At the PET-OMat-S (machine-learned potential) level, hexagonal Mg₃La₃IrPd₂ (P6̄2m, hexagonal) shows a C44 of 29.87 GPa, a Poisson's ratio (Voigt–Reuss–Hill average) of 0.348, a polycrystalline longitudinal elastic wave velocity vl of 3.618 km/s, a vt (polycrystal) of 1.745 km/s and a θD from the mean sound velocity of 203.1 K.